According to PBEsol, a (100) slab of TiAl3N4 (space group #139) (10.3 Å film) has a specific surface energy of 1.5 J/m^2.
According to AM05, a (001) slab of Pd2AsSe (space group #14) (5.7 Å film) (remark: doubtful: the average over energy may be far from the value at the Fermi level itself, and can even change the other way) has a N(E) within ~0.2 eV of EF of 0.580 states/eV per atom.
At the SevenNet-l3i5 (machine-learned potential) level, scandium incorporated on the hafnium sublattice in Hf2Ge (space group #140) (1 in 16) shows a ΔE_sub of 0.0 eV.
According to r²SCAN+D3(BJ), a neutral sulfur monovacancy (site 3 of 4) in NbW2MoS8 (space group #44) (24-atom cell) has an average nearest-neighbor outward relaxation at the defect site of -0.033 Å and a largest host-atom relaxation distance of 0.039 Å.
According to vdW-DF3-opt2, SrCu2O3 (space group #65) has a N(E) within ~0.4 eV of EF of 0.308 states/eV per atom.
At the r²SCAN level, germanium incorporated on the gallium sublattice (9-fold site) in MnGa5 (space group #140) (1 in 20) (remark: doubtful) shows a total spin moment ms of the cell of 9.905 Bohr magnetons.
At the r²SCAN+rVV10 level, Bi substituting for Se in BaYAgSSe2 (space group Cmcm) (1 in 12) shows a total spin moment ms of the cell of 1 Bohr magnetons and a largest local spin magnetic moment μ_spin of 0.271 Bohr magnetons.
At the PBEsol level, a neutral tin monovacancy (site 3 of 3) in Ag6Sn5 (space group #15) (44-atom cell) shows a N(E) within ~0.4 eV of EF of 0.364 states/eV per atom.
According to r²SCAN, a (100) slab of Cs2MoOF5 (space group #107) (9.7 Å film) has an electron affinity (EA) of 3.5 eV.
According to r²SCAN+SOC, a neutral Hf-on-Pd antisite (site 1 of 4) in HfPd9Sn2 (space group P4/mmm) (24-atom cell, from the pure elements) (remark: doubtful: it includes the strain energy of another functional's geometry) has an energy of formation of 2.0 eV.
At the r²SCAN+SOC level, La3ZnAl3Si2 (space group #189) shows a calculated band-gap energy of 0.0 eV.
At the r²SCAN level, the (001) surface of PdSnS (space group P213) (6.1 Å film) shows an electron affinity (EA) of 4.5 eV.
At the rVV10 level, a two-dimensional (2D) nanosheet of CaTlI3 (space group #11) (4 layers) shows an electron effective mass of 0.68 mₑ.
According to PBEsol, neutral zinc on the bismuth site in Pd9ZnBi2 (space group #123) (24-atom cell, from the pure elements) has an energy of formation of 0.3 eV.
According to TPSS, ordered Sn0.4375Ge0.5625 (space group #156) has a calculated energy gap between occupied and unoccupied states of 0.000 eV.
According to PET-OMAD-S (machine-learned potential), TaSn2S6 (space group #12) (remark: doubtful: it includes the strain energy of another functional's geometry) has a ΔHf of -0.6 eV per atom.